First-principles data

Crystal & System & Theory & Remark & Energy relative to the bulk hexagonal (P-3m1) phase and free H2O at 0 K [meV per cation] \\
\hline
4-cation-layer (10-10) free-standing slab of La$_{2}$O$_{3}$ in the hexagonal P-3m1 phase & indexed on a 3.9 × 3.9 × 6.1 Å cell, 2×1 cell, with 5 H2O taken up on each face per 48 Å² cell & one-shot HSE06 on r²SCAN+rVV10 orbitals and geometries & not checked against measurements & -333.4 \\